Within r²SCAN, RuMnTaHf [P4mm, No. 99] is found to have an unscreened Drude plasma frequency ħω_p of 3.60 eV, a minimum principal-axis bare plasma energy ħω_p,min of 3.21 eV, a lowest bulk plasmon energy of 15.81 eV, an absorptance averaged over the solar spectrum in the opaque limit of 46 %, a visible light transmittance of a 10 nm film of 15 % and a width of the energy range where the principal components of Re ε differ in sign of 0.00 eV.
Ir5NiNb2 [Amm2, No. 38] was studied in r²SCAN, where its unscreened Drude plasma frequency ħω_p equals 3.75 eV, its minimum principal-axis bare plasma energy ħω_p,min equals 3.36 eV, its lowest bulk plasmon energy equals 13.99 eV, its absorptance averaged over the solar spectrum in the opaque limit equals 40 %, its visible light transmittance of a 10 nm film equals 12 % and its width of the energy range where the principal components of Re ε differ in sign equals 0.00 eV.
Within r²SCAN, La2Ni4AsP3 [P-4m2] is found to have an unscreened Drude plasma frequency ħω_p of 3.69 eV, a minimum principal-axis bare plasma energy ħω_p,min of 2.77 eV, a lowest bulk plasmon energy of 16.34 eV, an absorptance averaged over the solar spectrum in the opaque limit of 48 %, a visible light transmittance of a 10 nm film of 31 % and a width of the energy range where the principal components of Re ε differ in sign of 0.00 eV.
Within r²SCAN, IrNb2Si2 [P4/mbm, No. 127] is found to have an unscreened Drude plasma frequency ħω_p of 2.85 eV, a minimum principal-axis bare plasma energy ħω_p,min of 2.66 eV, a lowest bulk plasmon energy of 21.19 eV, an absorptance averaged over the solar spectrum in the opaque limit of 49 %, a visible light transmittance of a 10 nm film of 20 % and a width of the energy range where the principal components of Re ε differ in sign of 0.00 eV.
Within r²SCAN, InHg6Na [Cmmm, No. 65] is found to have an unscreened Drude plasma frequency ħω_p of 5.40 eV, a minimum principal-axis bare plasma energy ħω_p,min of 5.33 eV, a lowest bulk plasmon energy of 7.72 eV, a plasmonic quality factor −ε1/ε2 at 633 nm of 0.24, an absorptance averaged over the solar spectrum in the opaque limit of 31 % and a visible light transmittance of a 10 nm film of 19 %.
Within r²SCAN, Zn2Rh2Si [P4/mbm, No. 127] is found to have an unscreened Drude plasma frequency ħω_p of 4.97 eV, a minimum principal-axis bare plasma energy ħω_p,min of 3.77 eV, a lowest bulk plasmon energy of 15.05 eV, an absorptance averaged over the solar spectrum in the opaque limit of 47 %, a visible light transmittance of a 10 nm film of 33 % and a width of the energy range where the principal components of Re ε differ in sign of 0.66 eV.
Within r²SCAN, AuSc3 [Immm, No. 71] is found to have an unscreened Drude plasma frequency ħω_p of 3.49 eV, a minimum principal-axis bare plasma energy ħω_p,min of 2.46 eV, a lowest bulk plasmon energy of 12.53 eV, a plasmonic quality factor −ε1/ε2 at 633 nm of 0.18, an absorptance averaged over the solar spectrum in the opaque limit of 43 % and a visible light transmittance of a 10 nm film of 33 %.
SnAu3Ba [P4/nmm, No. 129] was studied in r²SCAN, where its unscreened Drude plasma frequency ħω_p equals 4.64 eV, its minimum principal-axis bare plasma energy ħω_p,min equals 4.19 eV, its lowest bulk plasmon energy equals 10.13 eV, its plasmonic quality factor −ε1/ε2 at 633 nm equals 0.36, its absorptance averaged over the solar spectrum in the opaque limit equals 42 % and its visible light transmittance of a 10 nm film equals 36 %.
Within r²SCAN, Al4Au3RhY2 [P-4m2, No. 115] is found to have an unscreened Drude plasma frequency ħω_p of 4.43 eV, a minimum principal-axis bare plasma energy ħω_p,min of 3.28 eV, a lowest bulk plasmon energy of 13.15 eV, a plasmonic quality factor −ε1/ε2 at 633 nm of 0.44, an absorptance averaged over the solar spectrum in the opaque limit of 39 % and a visible light transmittance of a 10 nm film of 37 %.
RhCoY2B2N2 [P-4m2, No. 115] was studied in r²SCAN, where its unscreened Drude plasma frequency ħω_p equals 3.01 eV, its minimum principal-axis bare plasma energy ħω_p,min equals 2.84 eV, its lowest bulk plasmon energy equals 12.95 eV, its absorptance averaged over the solar spectrum in the opaque limit equals 52 %, its visible light transmittance of a 10 nm film equals 43 % and its width of the energy range where the principal components of Re ε differ in sign equals 0.00 eV.
Within r²SCAN, PdCoSb [P4/nmm, No. 129] is found to have an unscreened Drude plasma frequency ħω_p of 3.06 eV, a minimum principal-axis bare plasma energy ħω_p,min of 2.33 eV, a lowest bulk plasmon energy of 15.63 eV, a plasmonic quality factor −ε1/ε2 at 633 nm of 0.18, an absorptance averaged over the solar spectrum in the opaque limit of 43 % and a visible light transmittance of a 10 nm film of 28 %.
Within r²SCAN, Ta3CoAl2C [Fd-3m] is found to have an unscreened Drude plasma frequency ħω_p of 2.31 eV, a lowest bulk plasmon energy of 20.54 eV, an absorptance averaged over the solar spectrum in the opaque limit of 45 %, a visible light transmittance of a 10 nm film of 22 % and an absorptive part ε2 of the interband dielectric function averaged from 800 to 2500 nm of 41.
Within r²SCAN, Sn3Ir2NiLa3 [P-62m, No. 189] is found to have an unscreened Drude plasma frequency ħω_p of 2.91 eV, a minimum principal-axis bare plasma energy ħω_p,min of 2.37 eV, a lowest bulk plasmon energy of 14.14 eV, an absorptance averaged over the solar spectrum in the opaque limit of 47 %, a visible light transmittance of a 10 nm film of 25 % and a width of the energy range where the principal components of Re ε differ in sign of 0.00 eV.
Ti5Ru4Au [P4/mmm] was studied in r²SCAN, where its unscreened Drude plasma frequency ħω_p equals 3.74 eV, its minimum principal-axis bare plasma energy ħω_p,min equals 2.68 eV, its lowest bulk plasmon energy equals 11.35 eV, its absorptance averaged over the solar spectrum in the opaque limit equals 43 %, its visible light transmittance of a 10 nm film equals 14 % and its width of the energy range where the principal components of Re ε differ in sign equals 0.00 eV.
Al8Fe4Ce [I4/mmm, No. 139] was studied in r²SCAN, where its unscreened Drude plasma frequency ħω_p equals 2.32 eV, its minimum principal-axis bare plasma energy ħω_p,min equals 2.27 eV, its lowest bulk plasmon energy equals 16.74 eV, its absorptance averaged over the solar spectrum in the opaque limit equals 43 %, its visible light transmittance of a 10 nm film equals 22 % and its width of the energy range where the principal components of Re ε differ in sign equals 0.00 eV.
Within r²SCAN, Sn2Ga2Y5 [Cmce, No. 64] is found to have an unscreened Drude plasma frequency ħω_p of 1.92 eV, a minimum principal-axis bare plasma energy ħω_p,min of 1.81 eV, a lowest bulk plasmon energy of 13.50 eV, a plasmonic quality factor −ε1/ε2 at 633 nm of 0.14, an absorptance averaged over the solar spectrum in the opaque limit of 48 % and a visible light transmittance of a 10 nm film of 40 %.
Within r²SCAN, Pt3HfMg2 [P-3m1, No. 164] is found to have an unscreened Drude plasma frequency ħω_p of 5.84 eV, a minimum principal-axis bare plasma energy ħω_p,min of 5.73 eV, a lowest bulk plasmon energy of 13.45 eV, a plasmonic quality factor −ε1/ε2 at 633 nm of 1.4, an absorptance averaged over the solar spectrum in the opaque limit of 27 % and a visible light transmittance of a 10 nm film of 48 %.
Ga3Y [R-3m, No. 166] was studied in r²SCAN, where its unscreened Drude plasma frequency ħω_p equals 4.14 eV, its minimum principal-axis bare plasma energy ħω_p,min equals 3.56 eV, its lowest bulk plasmon energy equals 14.22 eV, its plasmonic quality factor −ε1/ε2 at 633 nm equals 0.39, its absorptance averaged over the solar spectrum in the opaque limit equals 32 % and its visible light transmittance of a 10 nm film equals 13 %.
Within r²SCAN, Sc8As4PS3 [R-3m, No. 166] is found to have an unscreened Drude plasma frequency ħω_p of 4.44 eV, a lowest bulk plasmon energy of 18.23 eV, an absorptance averaged over the solar spectrum in the opaque limit of 59 %, a visible light transmittance of a 10 nm film of 45 %, a width of the energy range where the principal components of Re ε differ in sign of 0.00 eV and an absorptive part ε2 of the interband dielectric function averaged from 800 to 2500 nm of 2.0.
PdI2Br [Pmmn] was studied in r2SCAN+rVV10, where its unscreened Drude plasma frequency ħω_p equals 3.28 eV, its minimum principal-axis bare plasma energy ħω_p,min equals 1.41 eV, its lowest bulk plasmon energy equals 3.48 eV, its transparency bandwidth above the plasmon resonance equals 1.18 eV, its plasmonic quality factor −ε1/ε2 at 633 nm equals 0.55 and its absorptance averaged over the solar spectrum in the opaque limit equals 47 %.
Within r²SCAN, Ag3Y2Ba [P4/mmm, No. 123] is found to have an unscreened Drude plasma frequency ħω_p of 4.25 eV, a minimum principal-axis bare plasma energy ħω_p,min of 2.66 eV, a lowest bulk plasmon energy of 10.07 eV, a plasmonic quality factor −ε1/ε2 at 633 nm of 0.18, an absorptance averaged over the solar spectrum in the opaque limit of 42 % and a visible light transmittance of a 10 nm film of 49 %.
Pt4RhY [Cmmm, No. 65] was studied in r²SCAN, where its unscreened Drude plasma frequency ħω_p equals 4.99 eV, its minimum principal-axis bare plasma energy ħω_p,min equals 4.34 eV, its lowest bulk plasmon energy equals 21.55 eV, its plasmonic quality factor −ε1/ε2 at 633 nm equals 0.53, its absorptance averaged over the solar spectrum in the opaque limit equals 31 % and its visible light transmittance of a 10 nm film equals 21 %.
GaMg2Li [Fm-3m, No. 225] was studied in r²SCAN, where its unscreened Drude plasma frequency ħω_p equals 3.79 eV, its lowest bulk plasmon energy equals 12.21 eV, its absorptance averaged over the solar spectrum in the opaque limit equals 35 %, its visible light transmittance of a 10 nm film equals 5 % and its absorptive part ε2 of the interband dielectric function averaged from 800 to 2500 nm equals 14.
AlGa5Rh6 [Immm, No. 71] was studied in r²SCAN, where its unscreened Drude plasma frequency ħω_p equals 5.01 eV, its minimum principal-axis bare plasma energy ħω_p,min equals 4.95 eV, its lowest bulk plasmon energy equals 19.44 eV, its absorptance averaged over the solar spectrum in the opaque limit equals 48 %, its visible light transmittance of a 10 nm film equals 30 % and its width of the energy range where the principal components of Re ε differ in sign equals 0.00 eV.
Ga4Rh2Sc3 [C2/m, No. 12] was studied in r²SCAN, where its unscreened Drude plasma frequency ħω_p equals 3.85 eV, its minimum principal-axis bare plasma energy ħω_p,min equals 3.61 eV, its lowest bulk plasmon energy equals 14.66 eV, its plasmonic quality factor −ε1/ε2 at 633 nm equals 0.03, its absorptance averaged over the solar spectrum in the opaque limit equals 45 % and its visible light transmittance of a 10 nm film equals 29 %.
Cr2PdSe4 [Fd-3m, No. 227] was studied in r²SCAN, where its unscreened Drude plasma frequency ħω_p equals 2.73 eV, its lowest bulk plasmon energy equals 18.92 eV, its absorptance averaged over the solar spectrum in the opaque limit equals 59 %, its visible light transmittance of a 10 nm film equals 43 % and its absorptive part ε2 of the interband dielectric function averaged from 800 to 2500 nm equals 15.
La2Ir4GaSn3 [P-4m2] was studied in r²SCAN, where its unscreened Drude plasma frequency ħω_p equals 3.59 eV, its minimum principal-axis bare plasma energy ħω_p,min equals 2.53 eV, its lowest bulk plasmon energy equals 14.19 eV, its absorptance averaged over the solar spectrum in the opaque limit equals 45 %, its visible light transmittance of a 10 nm film equals 27 % and its width of the energy range where the principal components of Re ε differ in sign equals 0.00 eV.
Within r²SCAN, Au4Ag5Cu2 [P2/m, No. 10] is found to have an unscreened Drude plasma frequency ħω_p of 6.74 eV, a minimum principal-axis bare plasma energy ħω_p,min of 6.01 eV, a plasmonic quality factor −ε1/ε2 at 633 nm of 1.7, an absorptance averaged over the solar spectrum in the opaque limit of 23 %, a visible light transmittance of a 10 nm film of 41 % and a width of the energy range where the principal components of Re ε differ in sign of 0.00 eV.
Within r²SCAN, Ga2Ir3S2 [R-3m, No. 166] is found to have an unscreened Drude plasma frequency ħω_p of 3.43 eV, a lowest bulk plasmon energy of 22.77 eV, an absorptance averaged over the solar spectrum in the opaque limit of 52 %, a visible light transmittance of a 10 nm film of 26 %, a width of the energy range where the principal components of Re ε differ in sign of 0.00 eV and an absorptive part ε2 of the interband dielectric function averaged from 800 to 2500 nm of 12.
Within r²SCAN, Zn10Au4Ag [R-3m, No. 166] is found to have an unscreened Drude plasma frequency ħω_p of 8.24 eV, a minimum principal-axis bare plasma energy ħω_p,min of 7.33 eV, a lowest bulk plasmon energy of 9.12 eV, a plasmonic quality factor −ε1/ε2 at 633 nm of 2.4, an absorptance averaged over the solar spectrum in the opaque limit of 17 % and a visible light transmittance of a 10 nm film of 36 %.
BiY5Se5 [C2/m, No. 12] was studied in r2SCAN+rVV10, where its unscreened Drude plasma frequency ħω_p equals 3.54 eV, its minimum principal-axis bare plasma energy ħω_p,min equals 3.08 eV, its lowest bulk plasmon energy equals 1.44 eV, its transparency bandwidth above the plasmon resonance equals 0.53 eV, its absorptance averaged over the solar spectrum in the opaque limit equals 65 % and its visible light transmittance of a 10 nm film equals 74 %.
AlAuZr2 [P4/mmm, No. 123] was studied in r²SCAN, where its unscreened Drude plasma frequency ħω_p equals 4.67 eV, its minimum principal-axis bare plasma energy ħω_p,min equals 3.47 eV, its lowest bulk plasmon energy equals 14.73 eV, its plasmonic quality factor −ε1/ε2 at 633 nm equals 0.07, its absorptance averaged over the solar spectrum in the opaque limit equals 41 % and its visible light transmittance of a 10 nm film equals 26 %.